ZnYGaSe2STe in P1
functional: hybrid DFT (HSE06)
calculated minimum direct energy gap: 2.129 eV

LaBiAl2O6 in Imm2, -3% uniaxial strain along [100]
functional: TASK
calculated minimum direct energy gap: 4.856 eV

rhombohedral InYSTe in R3m
functional: N12-SX
calculated minimum direct energy gap: 2.921 eV
mh* (harmonic average over directions): 0.363 m₀

trigonal PtSn3S6Se2 in P3m1
functional: HSE06+D3(BJ)
calculated minimum direct energy gap: 2.190 eV